First-principles data

PBE0@PBE gives a neutral vacant O site (6-fold site) in tetragonal rubidium hafnium oxide (Rb₂Hf₂O₅) (space group #123) (36-atom supercell) a calculated largest energy gap near the Fermi level of 2.533 eV and a calculated energy separation between the highest filled and lowest empty states of 2.533 eV.
PBEsol+D3 gives monoclinic CsAsSe₂ (space group #14) a calculated largest energy gap near the Fermi level of 1.485 eV and a calculated energy separation between the highest filled and lowest empty states of 1.485 eV.
RPBE predicts that a Ge atom occupying a Ga lattice site (site 2 of 2) in rhombohedral ordered In₀.₅GaAl₀.₅O₃ (space group #146) (sublattice concentration 1/8) has a calculated largest energy gap near the Fermi level of 2.491 eV and a calculated energy separation between the highest filled and lowest empty states of 0.000 eV.
PBE0@PBE gives an atomically thin sheet of molybdenum selenide (MoSe₂) a calculated largest energy gap near the Fermi level of 2.742 eV and a calculated energy separation between the highest filled and lowest empty states of 2.742 eV.
In experiments on NaF (Fm-3m), the band gap is 11.5 eV. PBE0 gives rock-salt NaF (space group Fm-3m) a calculated largest energy gap near the Fermi level of 9.239 eV and a calculated energy separation between the highest filled and lowest empty states of 9.239 eV.
As measured, unstrained BaS (Fm-3m) has a band gap of 4.0 eV. PBE+D3(BJ) gives tetragonal barium sulfide (BaS) (space group #139) ((001) biaxial strain, ε∥ = +1%) a calculated largest energy gap near the Fermi level of 2.070 eV and a calculated energy separation between the highest filled and lowest empty states of 2.070 eV.
HSE06@PBE predicts that a neutral vacant S site (site 2 of 3) in trigonal ordered W₀.₇₅Mo₀.₂₅S₀.₇₅Se₁.₂₅ (space group #156) (36-atom supercell) has a calculated largest energy gap near the Fermi level of 0.911 eV and a calculated energy separation between the highest filled and lowest empty states of 0.911 eV.
PBE+D3(BJ) predicts that a neutral Al vacancy (4-fold site) in GaAl2B3N6 (space group Cm) (36-atom cell) (remark: doubtful: the moment doesn't fit the electron count, so bands are partly filled on this k-mesh) has a calculated largest energy gap near the Fermi level of 1.960 eV and a calculated energy separation between the highest filled and lowest empty states of 0.000 eV.
When undoped ZrO2 (tetragonal, P42/nmc) is measured, the band gap is 5.8 eV. PBE0@PBE gives a neutral vacant Zr site in tetragonal zirconium oxide (ZrO₂) (space group #137) (24-atom supercell) a calculated largest energy gap near the Fermi level of 2.975 eV, a calculated energy separation between the highest filled and lowest empty states of 2.653 eV, a total magnetic moment per cell of 4 μ_B and a highest spin magnetic moment among all atomic sites of 0.440 μ_B.
mBJ gives Cd2ZnTe3 (space group P3m1) a calculated largest energy gap near the Fermi level of 1.722 eV and a calculated energy separation between the highest filled and lowest empty states of 1.722 eV.
HSE06+D3(BJ) gives triclinic AlGa₆As₆Sb (space group #1) a calculated largest energy gap near the Fermi level of 1.181 eV and a calculated energy separation between the highest filled and lowest empty states of 1.181 eV.
r²SCAN predicts that a neutral vacant Si site in orthorhombic Si₂CN₄ (space group #41) (28-atom supercell) has a calculated largest energy gap near the Fermi level of 3.797 eV and a calculated energy separation between the highest filled and lowest empty states of 0.605 eV.
optB88-vdW predicts that an As atom occupying a S lattice site in tetragonal ordered CdS₀.₅Se₀.₅ (space group #115) (sublattice concentration 1/8) has a calculated largest energy gap near the Fermi level of 0.402 eV and a calculated energy separation between the highest filled and lowest empty states of 0.000 eV.
DFT-LDA gives trigonal ordered MoSe₀.₅Te₁.₅ (space group #156) a calculated largest energy gap near the Fermi level of 0.284 eV and a calculated energy separation between the highest filled and lowest empty states of 0.284 eV.
PBE0 gives a neutral Pb vacancy in ScPb2TaO6 (space group Amm2) (30-atom cell) (remark: doubtful) a calculated largest energy gap near the Fermi level of 2.223 eV.
PBE0+D3(BJ) predicts that neutral antisite P on the As sublattice (site 1 of 2) in trigonal Al₃PAs₂ (space group #156) (54-atom supercell) has a calculated largest energy gap near the Fermi level of 2.867 eV and a calculated energy separation between the highest filled and lowest empty states of 2.867 eV.